Computed values

Compound  Case  Theory  Remark  Energy relative to the wurtzite phase [meV per formula unit]
O-doped layered hexagonal GaN, held flat, with O on 12.5% of anion sites and 4.17% of cation sites vacant for compensation  Ga<sub>46</sub>N<sub>42</sub>O<sub>6</sub> supercell, zero stress  r²SCAN  not checked against measurements  436.3
rock salt AlN with Be on 6.25% of the cation sites and compensating vacancies on 2.08% of the N sites  stress-free, one quasi-random Al45Be3N47 cell  DFT-LDA  the same calculation in r2SCAN+rVV10 missed its lab check  177.9
rocksalt AlN co-doped with 4.17% Ti on the cation sublattice and 4.17% C on the anion sublattice  no applied stress, one SQS realization with cell contents Al<sub>46</sub>Ti<sub>2</sub>C<sub>2</sub>N<sub>46</sub>  HSE06 on r²SCAN+rVV10 geometries  the same calculation in r2SCAN+rVV10 missed its lab check  272.8
Ca-Ti co-doped h-BN-like AlN (12.5% Ca, 12.5% Ti of cation sites), constrained to be planar  no applied stress, one SQS realization with cell contents Al<sub>36</sub>Ca<sub>6</sub>Ti<sub>6</sub>N<sub>48</sub>  DFT-LDA  not checked against measurements  117.2